Calculations on fluorite-type PtAl2 (Fm-3m, no. 225) (averaged over orientations, single crystal with fully diffuse surfaces) with RPBE + a Boltzmann size-effect model (remark: not checked against measurements; its bulk resistivity comes from a calculation that missed its lab check) yield a square-wire resistivity at 295 K and 5 nm linewidth of 23.6 μΩ·cm, a square-wire resistivity at 295 K and 10 nm linewidth of 15.4 μΩ·cm, a square-wire resistivity at 295 K and 20 nm linewidth of 11.2 μΩ·cm and a square-wire resistivity at 295 K and 50 nm linewidth of 8.70 μΩ·cm.
With r2SCAN + a Boltzmann size-effect model, we obtain for Ag5 Sr1 (P6/mmm, no. 191) ((11-20) top surface, current along [0001], single crystal with fully diffuse surfaces) (remark: not checked against measurements; its bulk resistivity comes from a calculation that missed its lab check) a square-wire resistivity at 295 K and 5 nm linewidth of 16.9 μΩ·cm, a square-wire resistivity at 295 K and 10 nm linewidth of 10.6 μΩ·cm and a square-wire resistivity at 295 K and 20 nm linewidth of 7.49 μΩ·cm.
With RPBE + a Boltzmann size-effect model, we obtain for L10 TiGa (averaged over orientations, single crystal with fully diffuse surfaces) (remark: not checked against measurements; its bulk resistivity comes from a calculation that missed its lab check) a square-wire resistivity at 295 K and 5 nm linewidth of 40.5 μΩ·cm, a square-wire resistivity at 295 K and 10 nm linewidth of 29.5 μΩ·cm, a square-wire resistivity at 295 K and 20 nm linewidth of 24.0 μΩ·cm and a square-wire resistivity at 295 K and 50 nm linewidth of 20.9 μΩ·cm.
Calculations on γ-TiCu (P4/nmm) (averaged over orientations, single crystal with fully diffuse surfaces) with PBEsol + a Boltzmann size-effect model (remark: not checked against measurements; its bulk resistivity comes from a calculation that missed its lab check) yield a square-wire resistivity at 295 K and 5 nm linewidth of 37.7 μΩ·cm, a square-wire resistivity at 295 K and 10 nm linewidth of 26.8 μΩ·cm, a square-wire resistivity at 295 K and 20 nm linewidth of 21.4 μΩ·cm and a square-wire resistivity at 295 K and 50 nm linewidth of 18.4 μΩ·cm.
With r2SCAN + a Boltzmann size-effect model, we obtain for Al1 Zr2 (I4/mcm, no. 140) ((110) top surface, current in that plane and perpendicular to [001], single crystal with fully diffuse surfaces) (remark: not checked against measurements; its bulk resistivity comes from a calculation that missed its lab check) a square-wire resistivity at 295 K and 5 nm linewidth of 75.8 μΩ·cm, a square-wire resistivity at 295 K and 10 nm linewidth of 63.7 μΩ·cm and a square-wire resistivity at 295 K and 20 nm linewidth of 57.8 μΩ·cm.
Calculations on B4 V3 (Immm, no. 71) ((110) top surface, current in that plane and perpendicular to [1-10], single crystal with fully diffuse surfaces) with r2SCAN + a Boltzmann size-effect model (remark: not checked against measurements; its bulk resistivity comes from a calculation that missed its lab check) yield a square-wire resistivity at 295 K and 5 nm linewidth of 28.9 μΩ·cm, a square-wire resistivity at 295 K and 10 nm linewidth of 19.6 μΩ·cm and a square-wire resistivity at 295 K and 20 nm linewidth of 14.8 μΩ·cm.
With RPBE + a Boltzmann size-effect model, we obtain for Ti2AlN (P63/mmc) (averaged over orientations, single crystal with fully diffuse surfaces) (remark: not checked against measurements; its bulk resistivity comes from a calculation that missed its lab check) a square-wire resistivity at 295 K and 5 nm linewidth of 49.8 μΩ·cm, a square-wire resistivity at 295 K and 10 nm linewidth of 34.8 μΩ·cm, a square-wire resistivity at 295 K and 20 nm linewidth of 27.3 μΩ·cm and a square-wire resistivity at 295 K and 50 nm linewidth of 23.1 μΩ·cm.
Calculations on CrB-type CaSi ((111) top surface, current along [1-10], single crystal with fully diffuse surfaces) with r2SCAN + a Boltzmann size-effect model (remark: not checked against measurements; its bulk resistivity comes from a calculation that missed its lab check) yield a square-wire resistivity at 295 K and 5 nm linewidth of 186 μΩ·cm, a square-wire resistivity at 295 K and 10 nm linewidth of 123 μΩ·cm and a square-wire resistivity at 295 K and 20 nm linewidth of 90.7 μΩ·cm.
Calculations on ordered Mg0.5Cd0.5Ag (Fm-3m, no. 225) ((110) top surface, current along [1-10], single crystal with fully diffuse surfaces) with r2SCAN + a Boltzmann size-effect model (remark: not checked against measurements; its bulk resistivity comes from a calculation that missed its lab check) yield a square-wire resistivity at 295 K and 5 nm linewidth of 25.1 μΩ·cm, a square-wire resistivity at 295 K and 10 nm linewidth of 14.6 μΩ·cm and a square-wire resistivity at 295 K and 20 nm linewidth of 9.27 μΩ·cm.
Calculations on B1 Ni2 (I4/mcm, no. 140) ((001) top surface, current in that plane and perpendicular to [100], single crystal with fully diffuse surfaces) with r2SCAN + a Boltzmann size-effect model (remark: not checked against measurements; its bulk resistivity comes from a calculation that missed its lab check) yield a square-wire resistivity at 295 K and 5 nm linewidth of 21.0 μΩ·cm, a square-wire resistivity at 295 K and 10 nm linewidth of 15.5 μΩ·cm and a square-wire resistivity at 295 K and 20 nm linewidth of 12.6 μΩ·cm.
With r2SCAN + a Boltzmann size-effect model, we obtain for D019 Al3Y (P63/mmc) ((10-10) top surface, current in that plane and perpendicular to [0001], single crystal with fully diffuse surfaces) (remark: not checked against measurements; its bulk resistivity comes from a calculation that missed its lab check) a square-wire resistivity at 295 K and 5 nm linewidth of 75.2 μΩ·cm, a square-wire resistivity at 295 K and 10 nm linewidth of 48.6 μΩ·cm and a square-wire resistivity at 295 K and 20 nm linewidth of 35.1 μΩ·cm.
With RPBE + a Boltzmann size-effect model, we obtain for Al3 Ni1 (Pnma, no. 62) (averaged over orientations, single crystal with fully diffuse surfaces) (remark: not checked against measurements; its bulk resistivity comes from a calculation that missed its lab check) a square-wire resistivity at 295 K and 5 nm linewidth of 46.0 μΩ·cm, a square-wire resistivity at 295 K and 10 nm linewidth of 29.9 μΩ·cm, a square-wire resistivity at 295 K and 20 nm linewidth of 21.7 μΩ·cm and a square-wire resistivity at 295 K and 50 nm linewidth of 16.9 μΩ·cm.
With r2SCAN + a Boltzmann size-effect model, we obtain for CoSn-type NiIn (averaged over orientations, single crystal with fully diffuse surfaces) (remark: not checked against measurements; its bulk resistivity comes from a calculation that missed its lab check) a square-wire resistivity at 295 K and 5 nm linewidth of 73.3 μΩ·cm, a square-wire resistivity at 295 K and 10 nm linewidth of 45.5 μΩ·cm, a square-wire resistivity at 295 K and 20 nm linewidth of 31.1 μΩ·cm and a square-wire resistivity at 295 K and 50 nm linewidth of 22.1 μΩ·cm.
Calculations on Ge2 Sc1 (Cmcm, no. 63) ((010) top surface, current in that plane and perpendicular to [001], single crystal with fully diffuse surfaces) with r2SCAN + a Boltzmann size-effect model (remark: not checked against measurements; its bulk resistivity comes from a calculation that missed its lab check) yield a square-wire resistivity at 295 K and 5 nm linewidth of 48.5 μΩ·cm, a square-wire resistivity at 295 K and 10 nm linewidth of 33.3 μΩ·cm and a square-wire resistivity at 295 K and 20 nm linewidth of 25.8 μΩ·cm.
With RPBE + a Boltzmann size-effect model, we obtain for Ga2 Li1 Pt1 (Fm-3m, no. 225) (averaged over orientations, single crystal with fully diffuse surfaces) (remark: not checked against measurements; its bulk resistivity comes from a calculation that missed its lab check) a square-wire resistivity at 295 K and 5 nm linewidth of 33.1 μΩ·cm, a square-wire resistivity at 295 K and 10 nm linewidth of 21.9 μΩ·cm, a square-wire resistivity at 295 K and 20 nm linewidth of 16.2 μΩ·cm and a square-wire resistivity at 295 K and 50 nm linewidth of 13.0 μΩ·cm.
Calculations on hcp Pb (P6_3/mmc, no. 194) (averaged over orientations, single crystal with fully diffuse surfaces) with PBEsol + a Boltzmann size-effect model (remark: not checked against measurements; the phonons aren't converged; the lattice has imaginary phonons at 295 K in one or more functionals) yield a square-wire resistivity at 295 K and 5 nm linewidth of 31.5 μΩ·cm, a square-wire resistivity at 295 K and 10 nm linewidth of 22.8 μΩ·cm, a square-wire resistivity at 295 K and 20 nm linewidth of 18.5 μΩ·cm and a square-wire resistivity at 295 K and 50 nm linewidth of 16.1 μΩ·cm.
With r2SCAN + a Boltzmann size-effect model, we obtain for fcc Ag (averaged over orientations, single crystal with fully diffuse surfaces) (remark: not checked against measurements) a square-wire resistivity at 295 K and 5 nm linewidth of 18.4 μΩ·cm, a square-wire resistivity at 295 K and 10 nm linewidth of 10.1 μΩ·cm, a square-wire resistivity at 295 K and 20 nm linewidth of 5.92 μΩ·cm and a square-wire resistivity at 295 K and 50 nm linewidth of 3.36 μΩ·cm.
Calculations on V3B2 (P4/mbm) ((101) top surface, current in that plane and perpendicular to [010], single crystal with fully diffuse surfaces) with r2SCAN + a Boltzmann size-effect model (remark: not checked against measurements; its bulk resistivity comes from a calculation that missed its lab check) yield a square-wire resistivity at 295 K and 5 nm linewidth of 43.1 μΩ·cm, a square-wire resistivity at 295 K and 10 nm linewidth of 26.9 μΩ·cm and a square-wire resistivity at 295 K and 20 nm linewidth of 18.6 μΩ·cm.
With r2SCAN + a Boltzmann size-effect model, we obtain for L12 HfIr3 ((001) top surface, current along [100], single crystal with fully diffuse surfaces) (remark: not checked against measurements; its bulk resistivity comes from a calculation that missed its lab check) a square-wire resistivity at 295 K and 5 nm linewidth of 28.8 μΩ·cm, a square-wire resistivity at 295 K and 10 nm linewidth of 19.7 μΩ·cm and a square-wire resistivity at 295 K and 20 nm linewidth of 15.0 μΩ·cm.
Calculations on La1 Ni2 Si1 (R-3m, no. 166) ((11-20) top surface, current in that plane and perpendicular to [1-10-1], single crystal with fully diffuse surfaces) with r2SCAN + a Boltzmann size-effect model (remark: not checked against measurements; its bulk resistivity comes from a calculation that missed its lab check) yield a square-wire resistivity at 295 K and 5 nm linewidth of 39.1 μΩ·cm, a square-wire resistivity at 295 K and 10 nm linewidth of 28.3 μΩ·cm and a square-wire resistivity at 295 K and 20 nm linewidth of 22.9 μΩ·cm.
With r2SCAN + SOC + a Boltzmann size-effect model, we obtain for B1 TaC (averaged over orientations, single crystal with fully diffuse surfaces) (remark: not checked against measurements; its bulk resistivity comes from a calculation that missed its lab check; the phonons aren't converged) a square-wire resistivity at 295 K and 5 nm linewidth of 35.8 μΩ·cm, a square-wire resistivity at 295 K and 10 nm linewidth of 28.6 μΩ·cm, a square-wire resistivity at 295 K and 20 nm linewidth of 25.2 μΩ·cm and a square-wire resistivity at 295 K and 50 nm linewidth of 23.3 μΩ·cm.
With r2SCAN + SOC + a Boltzmann size-effect model, we obtain for ScOs2 (P63/mmc) (averaged over orientations, single crystal with fully diffuse surfaces) (remark: not checked against measurements; its bulk resistivity comes from a calculation that missed its lab check; the mean free path is too short for Boltzmann transport to be reliable) a square-wire resistivity at 295 K and 5 nm linewidth of 152 μΩ·cm, a square-wire resistivity at 295 K and 10 nm linewidth of 136 μΩ·cm, a square-wire resistivity at 295 K and 20 nm linewidth of 129 μΩ·cm and a square-wire resistivity at 295 K and 50 nm linewidth of 125 μΩ·cm.
Calculations on LuNi2Si2 (I4/mmm) ((100) top surface, current in that plane and perpendicular to [010], single crystal with fully diffuse surfaces) with r2SCAN + a Boltzmann size-effect model (remark: not checked against measurements; its bulk resistivity comes from a calculation that missed its lab check) yield a square-wire resistivity at 295 K and 5 nm linewidth of 22.8 μΩ·cm, a square-wire resistivity at 295 K and 10 nm linewidth of 17.1 μΩ·cm and a square-wire resistivity at 295 K and 20 nm linewidth of 14.2 μΩ·cm.
Calculations on L12 NbRh3 ((001) top surface, current in that plane and perpendicular to [100], single crystal with fully diffuse surfaces) with r2SCAN + a Boltzmann size-effect model (remark: not checked against measurements; its bulk resistivity comes from a calculation that missed its lab check) yield a square-wire resistivity at 295 K and 5 nm linewidth of 26.9 μΩ·cm, a square-wire resistivity at 295 K and 10 nm linewidth of 17.7 μΩ·cm and a square-wire resistivity at 295 K and 20 nm linewidth of 13.0 μΩ·cm.
Calculations on L12 ZrRh3 ((111) top surface, current in that plane and perpendicular to [10-1], single crystal with fully diffuse surfaces) with r2SCAN + a Boltzmann size-effect model (remark: not checked against measurements; its bulk resistivity comes from a calculation that missed its lab check) yield a square-wire resistivity at 295 K and 5 nm linewidth of 27.3 μΩ·cm, a square-wire resistivity at 295 K and 10 nm linewidth of 19.4 μΩ·cm and a square-wire resistivity at 295 K and 20 nm linewidth of 15.4 μΩ·cm.
Calculations on L12 VRh3 (averaged over orientations, single crystal with fully diffuse surfaces) with RPBE + a Boltzmann size-effect model (remark: not checked against measurements; its bulk resistivity comes from a calculation that missed its lab check) yield a square-wire resistivity at 295 K and 5 nm linewidth of 30.5 μΩ·cm, a square-wire resistivity at 295 K and 10 nm linewidth of 21.2 μΩ·cm, a square-wire resistivity at 295 K and 20 nm linewidth of 16.5 μΩ·cm and a square-wire resistivity at 295 K and 50 nm linewidth of 13.7 μΩ·cm.
With r2SCAN + a Boltzmann size-effect model, we obtain for CrB-type NbB (Cmcm, no. 63) ((001) top surface, current in that plane and perpendicular to [100], single crystal with fully diffuse surfaces) (remark: not checked against measurements; its bulk resistivity comes from a calculation that missed its lab check) a square-wire resistivity at 295 K and 5 nm linewidth of 32.1 μΩ·cm, a square-wire resistivity at 295 K and 10 nm linewidth of 20.5 μΩ·cm and a square-wire resistivity at 295 K and 20 nm linewidth of 14.6 μΩ·cm.
Calculations on B33 ZrAl ((001) top surface, current along [100], single crystal with fully diffuse surfaces) with r2SCAN + a Boltzmann size-effect model (remark: not checked against measurements; its bulk resistivity comes from a calculation that missed its lab check) yield a square-wire resistivity at 295 K and 5 nm linewidth of 25.9 μΩ·cm, a square-wire resistivity at 295 K and 10 nm linewidth of 21.4 μΩ·cm and a square-wire resistivity at 295 K and 20 nm linewidth of 19.2 μΩ·cm.
Calculations on Au1 Cu1 Sn1 (I4/mmm, no. 139) ((001) top surface, current along [100], single crystal with fully diffuse surfaces) with r2SCAN + a Boltzmann size-effect model (remark: not checked against measurements; its bulk resistivity comes from a calculation that missed its lab check) yield a square-wire resistivity at 295 K and 5 nm linewidth of 28.4 μΩ·cm, a square-wire resistivity at 295 K and 10 nm linewidth of 18.5 μΩ·cm and a square-wire resistivity at 295 K and 20 nm linewidth of 13.5 μΩ·cm.
With r2SCAN + a Boltzmann size-effect model, we obtain for Cu4 In1 Mg1 (F-43m, no. 216) ((111) top surface, current along [10-1], single crystal with fully diffuse surfaces) (remark: not checked against measurements; its bulk resistivity comes from a calculation that missed its lab check) a square-wire resistivity at 295 K and 5 nm linewidth of 23.0 μΩ·cm, a square-wire resistivity at 295 K and 10 nm linewidth of 16.1 μΩ·cm and a square-wire resistivity at 295 K and 20 nm linewidth of 12.5 μΩ·cm.
With PBEsol + a Boltzmann size-effect model, we obtain for Al1 Lu1 Pd1 (P-62m, no. 189) (averaged over orientations, single crystal with fully diffuse surfaces) (remark: not checked against measurements; its bulk resistivity comes from a calculation that missed its lab check; the lattice has imaginary phonons at 295 K in one or more functionals) a square-wire resistivity at 295 K and 5 nm linewidth of 62.3 μΩ·cm, a square-wire resistivity at 295 K and 10 nm linewidth of 46.2 μΩ·cm, a square-wire resistivity at 295 K and 20 nm linewidth of 38.4 μΩ·cm and a square-wire resistivity at 295 K and 50 nm linewidth of 34.1 μΩ·cm.
Calculations on α-Ti (averaged over orientations, single crystal with fully diffuse surfaces) with RPBE + a Boltzmann size-effect model (remark: not checked against measurements; the lattice has imaginary phonons at 295 K in one or more functionals) yield a square-wire resistivity at 295 K and 5 nm linewidth of 68.3 μΩ·cm, a square-wire resistivity at 295 K and 10 nm linewidth of 56.2 μΩ·cm, a square-wire resistivity at 295 K and 20 nm linewidth of 50.4 μΩ·cm and a square-wire resistivity at 295 K and 50 nm linewidth of 47.1 μΩ·cm.